DFT results

Mg2CdZn3Te6 (space group No. 156) | DFT (PBEsol) | wavenumber of the lowest-lying optical phonon at the Brillouin zone centre (negative if imaginary): 18.68 cm-1
PtS (space group P42/mmc), -3% biaxial strain in the (100) plane | PET-MAD-S 1.6 (machine-learned potential) | wavenumber of the lowest-lying optical phonon at the Brillouin zone centre (negative if imaginary): 101.9 cm-1
HfMo2N (space group No. 129) | r2SCAN meta-GGA | wavenumber of the lowest-lying optical phonon at the Brillouin zone centre (negative if imaginary): 86.97 cm-1
Ir2B3 (space group No. 194) | HSE06 hybrid DFT | wavenumber of the lowest-lying optical phonon at the Brillouin zone centre (negative if imaginary): 78.18 cm-1
GeSiCSn (space group No. 9), at 2.5 GPa | PET-MAD-S 1.6+D3(BJ) (machine-learned potential) | wavenumber of the lowest-lying optical phonon at the Brillouin zone centre (negative if imaginary): 105.8 cm-1
ZrAl3-type Pd3In (space group No. 139), (100) in-plane biaxial strain of -2% | DFT (PBEsol) | wavenumber of the lowest-lying optical phonon at the Brillouin zone centre (negative if imaginary): 102.8 cm-1
NaAlSiO4 (space group I-4) | PET-MAD-S 1.6 (machine-learned potential) | wavenumber of the lowest-lying optical phonon at the Brillouin zone centre (negative if imaginary): 135.5 cm-1 | direction-averaged lattice contribution to the thermal conductivity at 300 K: 5.866 W/m-K | κ_L (⊥ c, 300 K): 6.595 W/m-K | κ_L along the c axis at 300 K: 4.409 W/m-K | orientation-averaged phonon thermal conductivity at 300 K for isotopically pure material: 5.871 W/m-K [measured: NaAlSiO4 (nepheline, P63): thermal conductivity 1.75 W/(m K) (295 K), thermal conductivity 1.73 W/(m K) (295 K)]
Mg4AuCu (space group I422) | DFT-LDA | wavenumber of the lowest-lying optical phonon at the Brillouin zone centre (negative if imaginary): 116.1 cm-1
InGaAsP (space group No. 115), ε_[001] = +1.5%, uniaxial | PET-OMat-S (machine-learned potential) | wavenumber of the lowest-lying optical phonon at the Brillouin zone centre (negative if imaginary): 50.64 cm-1
Zr3CN2 (space group No. 164) | PET-OMAD-S (machine-learned potential) | wavenumber of the lowest-lying optical phonon at the Brillouin zone centre (negative if imaginary): 137.1 cm-1
Zn5SeTe4 (space group R3m) | r2SCAN meta-GGA | wavenumber of the lowest-lying optical phonon at the Brillouin zone centre (negative if imaginary): 31.67 cm-1 | direction-averaged lattice contribution to the thermal conductivity at 300 K: 10.05 W/m-K | κ_L (⊥ c, 300 K): 10.61 W/m-K | orientation-averaged phonon thermal conductivity at 300 K for isotopically pure material: 10.38 W/m-K
Ga3Al2PAs4 (space group R3m) | DFT (PBEsol) | wavenumber of the lowest-lying optical phonon at the Brillouin zone centre (negative if imaginary): 45.50 cm-1
InGeTe2 (space group No. 166), ε_[1-100] = +1%, uniaxial | r2SCAN meta-GGA | wavenumber of the lowest-lying optical phonon at the Brillouin zone centre (negative if imaginary): 21.45 cm-1
NbRh5 (space group No. 65), (001) in-plane biaxial strain of +2.4% | DFT (PBEsol) | wavenumber of the lowest-lying optical phonon at the Brillouin zone centre (negative if imaginary): 126.6 cm-1
Sc2RuIn (space group No. 123) | HSE06 hybrid DFT | wavenumber of the lowest-lying optical phonon at the Brillouin zone centre (negative if imaginary): 109.1 cm-1
La3CuSnSe7 (space group No. 173), ε_[11-20] = -3%, uniaxial | r2SCAN meta-GGA | wavenumber of the lowest-lying optical phonon at the Brillouin zone centre (negative if imaginary): 31.72 cm-1
ZnSiAs2 (space group No. 160), at 1.5 GPa | r2SCAN meta-GGA | wavenumber of the lowest-lying optical phonon at the Brillouin zone centre (negative if imaginary): 65.86 cm-1
SiGe (space group P63mc), +1% biaxial strain in the (10-10) plane | HSE06 hybrid DFT | wavenumber of the lowest-lying optical phonon at the Brillouin zone centre (negative if imaginary): 68.63 cm-1
D022 TaNi3 (space group I4/mmm), -3.6% biaxial strain in the (001) plane, other dimensions held | r2SCAN meta-GGA | wavenumber of the lowest-lying optical phonon at the Brillouin zone centre (negative if imaginary): 176.0 cm-1
LuTaN2O (space group Pmc21), on the lattice of LaTaN2O | r2SCAN meta-GGA | wavenumber of the lowest-lying optical phonon at the Brillouin zone centre (negative if imaginary): 59.84 cm-1
In4AlAs4Sb (space group No. 160), shear strain of +0.75% between the [1-100] and [11-20] directions | r2SCAN meta-GGA | wavenumber of the lowest-lying optical phonon at the Brillouin zone centre (negative if imaginary): 32.23 cm-1
BaFe2C2 (space group No. 139), (001) in-plane biaxial strain of +3% | SOGGA | wavenumber of the lowest-lying optical phonon at the Brillouin zone centre (negative if imaginary): 91.07 cm-1
Sc2Te (space group No. 186) | DFT (PBEsol) | wavenumber of the lowest-lying optical phonon at the Brillouin zone centre (negative if imaginary): 55.06 cm-1
K2InI5 (space group C2) | HSE06 hybrid DFT | wavenumber of the lowest-lying optical phonon at the Brillouin zone centre (negative if imaginary): 18.79 cm-1
Al2In2N2PAs (space group Pmm2), +1% biaxial strain in the (100) plane | MACE-MPA-0 (machine-learned potential) (remark: doubtful: it relaxed to a cell whose proportions differ from the given one's by over 8%) | wavenumber of the lowest-lying optical phonon at the Brillouin zone centre (negative if imaginary): 65.43 cm-1
RuRh4Ga5 (space group No. 123) | DFT (PBEsol) | wavenumber of the lowest-lying optical phonon at the Brillouin zone centre (negative if imaginary): 54.69 cm-1
VMoPd (space group No. 129) | PET-OMAD-S (machine-learned potential) | wavenumber of the lowest-lying optical phonon at the Brillouin zone centre (negative if imaginary): 95.03 cm-1
Cd2ZnSSe2 (space group P3m1) | MACE-MPA-0 (machine-learned potential) | wavenumber of the lowest-lying optical phonon at the Brillouin zone centre (negative if imaginary): 31.37 cm-1
BaFe2PAs (space group No. 107), under uniaxial strain of +1.5% in the [100] direction, other dimensions fixed | PET-OMat-S (machine-learned potential) | wavenumber of the lowest-lying optical phonon at the Brillouin zone centre (negative if imaginary): 88.09 cm-1
BeCdO2 (space group No. 122) | PBEsol+D3(BJ)-ATM | wavenumber of the lowest-lying optical phonon at the Brillouin zone centre (negative if imaginary): 118.2 cm-1 | mean electronic dielectric constant ε_∞: 4.757 | long-wavelength refractive index n_∞ averaged over polarisation directions: 2.181 | birefringence n_∥ − n_⊥ relative to the optic axis: -0.018
GeClBr (space group No. 31) | DFT-LDA | wavenumber of the lowest-lying optical phonon at the Brillouin zone centre (negative if imaginary): 41.37 cm-1
Mo3S5Te (space group No. 156) | GFN1-xTB (tight binding) (remark: doubtful: it relaxed to a cell whose proportions differ from the given one's by over 8%) | wavenumber of the lowest-lying optical phonon at the Brillouin zone centre (negative if imaginary): 26.21 cm-1